Calculated properties

tetragonal LiNaO (space group P4/nmm), -2.4% biaxial strain in the (001) plane; PBEsol; static relative permittivity: 8.8